{"compound": "Bi2IBr", "space_group": "C2/m", "method": "r²SCAN+D4", "theoretical density [g/cm^3]": 6.82, "energy above the convex hull of competing phases [meV/atom]": 11}
{"compound": "cubic perovskite caesium calcium fluoride", "space_group": "Pm-3m", "system": "temperature: 300", "method": "Boltzmann equation in PET-MAD, on a structure that the potential relaxed and DFT didn't", "mean lattice thermal conductivity κL at 300 K (BTE, machine learning potential) [W/(m·K)]": 3.24, "phonon thermal conductivity in the direction of highest conductivity at 300 K from Boltzmann transport calculations with an ML potential [W/(m·K)]": 3.24, "lattice contribution to the thermal conductivity at 300 K, minimized over direction (Boltzmann equation, ML interatomic potential) [W/(m·K)]": 3.24, "lattice thermal conductivity anisotropy ratio κ_max/κ_min at 300 K (BTE, machine-learned potential)": 1.00, "κL,avg (300 K, isotopically pure, BTE, MLIP) [W/(m·K)]": 3.26, "mean ratio of phonon linewidth to phonon frequency at 300 K from the Boltzmann equation with MLIP force constants [%]": 4.0}
{"compound": "Rb4(NO2)I3", "space_group": "C2", "method": "r²SCAN", "pressure dependence of the mean index of refraction d⟨n⟩/dP [10⁻³ per GPa]": 34.43, "maximum acousto-optic figure of merit M2 for longitudinal waves [10⁻¹⁵ s³/kg]": 28.66, "max. Brillouin FOM (n⁷p²/ρv) [10⁻⁹ m² s/kg]": 219.3}
{"compound": "Li2GeTeO6", "space_group": "R3", "method": "r²SCAN", "static εr": 10.0}
{"compound": "LaVGe3", "space_group": "P63/mmc", "method": "r²SCAN+rVV10, from the Fermi surface", "average Drude plasma frequency [eV]": 0.74}
{"compound": "Zr4Ni3CuPb4", "space_group": "P-43m", "method": "isotropic Eliashberg theory in r²SCAN", "isotropic Eliashberg Tc (r2SCAN) [K]": 0.0}
{"compound": "m-gallium(II) telluride", "method": "the Wannier-Mott model (on r²SCAN's masses and permittivity)", "exciton Bohr radius (Wannier-Mott model) [angstrom]": 28.0, "Wannier-Mott exciton binding energy [eV]": 0.030}
{"compound": "NaIrPbH6", "space_group": "F-43m", "method": "at 0 K, r²SCAN", "maximum rij^S [pm/V]": 26.43, "clamped n³r along the optimal direction [pm/V]": 304.4, "maximum clamped n³r/ε (ε along the applied field) [pm/V]": 12.79}
{"compound": "Na2BaUOS4", "space_group": "Imm2", "method": "PET-OMat, harmonic (on a structure that the potential relaxed and DFT didn't)", "minimum optical mode frequency at Γ from a machine-learning force field (MLFF, imaginary modes negative) [cm⁻¹]": 27, "maximum phonon frequency at Γ from a machine-learned interatomic potential (no NAC) [cm⁻¹]": 377, "lowest phonon frequency at cell-doubling wavevectors from a machine-learning potential (negative if imaginary) [cm⁻¹]": -36, "MLIP minimum phonon frequency ω_min (negative if imaginary, otherwise 0) [cm⁻¹]": -36, "maximum phonon frequency (machine-learning potential) [cm⁻¹]": 566}
{"compound": "CsRbAu", "space_group": "Pnma", "method": "r²SCAN, from the optical spectrum", "ωp,intra [eV]": 1.90}
{"compound": "La3InAl2H18", "space_group": "P-3", "method": "r²SCAN", "heat of formation [eV per atom]": -0.34}
{"compound": "La4AsP3", "space_group": "Pm-3m", "system": "temperature: 300", "method": "scattering in proportion to the density of states in r²SCAN with spin-orbit coupling", "thermoelectric power of the undoped compound at 300 K, with relaxation time inversely proportional to the density of states [μV K⁻¹]": -98}
{"compound": "ThGeSe", "space_group": "I4/mmm", "observed": "ThGeSe (P4/nmm): density = 8.91 g/cm³ (from X-ray cell)", "method": "rev-vdW-DF2", "theoretical density [g/cm^3]": 8.84, "energy above the convex hull of competing phases [meV/atom]": -103, "DOS at the Fermi level [per eV per atom]": 0.22}
{"compound": "Cs2Zn2AsP", "space_group": "P-6m2", "method": "r²SCAN+rVV10", "heat of formation [eV per atom]": -0.55}
{"compound": "Nd2Ti3O9", "space_group": "C2/m", "method": "HSE06", "remark": "4f levels left out", "calculated minimum direct band gap [eV]": 3.92}
{"compound": "SnF2", "space_group": "Fm-3m", "observed": "SnF2 (C2/c): cohesive energy = 3.81 eV per atom (heats of formation); SnF2 (monoclinic, C2/c): density = 4.875 g/cm³ (single crystal, 293 K, X-ray)", "method": "r²SCAN", "theoretical density [g/cm^3]": 5.27, "cohesive energy of the solid [eV per atom]": 3.93}
{"compound": "Mg3CdTa2O9", "space_group": "P3", "method": "r²SCAN+rVV10", "net magnetic moment μ [Bohr magnetons per atom]": 0.00}
{"compound": "LuGeS", "space_group": "P4/nmm", "method": "a learned potential, on a structure that the potential relaxed and DFT didn't", "mean atomic volume of the structure optimised with a machine-learned potential and not with DFT [Å^3/atom]": 19.41, "MLIP formation energy (MLIP-relaxed structure, no DFT relaxation) [eV per atom]": -1.477, "MLIP energy above competing phases (MLIP-relaxed structure, no DFT relaxation) [meV/atom]": 47}
{"compound": "AgYTe2", "space_group": "P-421m", "method": "PBE", "heat of formation [eV per atom]": -0.93}
{"compound": "clinopyroxene zinc metasilicate", "observed": "formation enthalpy = -1262 kJ/mol (monoclinic, 298 K)", "method": "r²SCAN+rVV10", "heat of formation [eV per atom]": -2.50}
{"compound": "InGaTeO6", "space_group": "P312", "method": "BEEF-vdW", "calculated minimum direct band gap [eV]": 1.32}
{"compound": "CaTaB4", "space_group": "P6/mmm", "method": "PBEsol", "volume per atom [Å^3/atom]": 10.2}
{"compound": "Li2PdSb", "space_group": "P63/mmc", "method": "r²SCAN", "calculated energy band gap [eV]": 0.00}
{"compound": "Pd2InSn", "space_group": "Fm-3m", "method": "r²SCAN", "net magnetic moment μ [Bohr magnetons per atom]": 0.00}